DFT results

With HSE06, we obtain for a Mg–N defect pair (MgHf–NO) in ferroelectric orthorhombic HfO2 (charge +2, spin 1/2, on the O site with 3 Hf at a mean 2.10 Å, about C1 symmetry, nucleus: O with 1 N at 1.34 Å, 1 Mg at 2.09 Å and 2 Hf at 2.39 to 2.83 Å, 1.34 Å from the atom with the most spin) (remark: the electron may be partly the host's own) a principal ¹⁷O hyperfine value (smallest in size) of 12.9 MHz, a principal ¹⁷O hyperfine value (middle in size) of 15.3 MHz, a principal ¹⁷O hyperfine value (largest in size) of -95.7 MHz and a core-polarization part of the isotropic ¹⁷O hyperfine coupling of 28.5 MHz.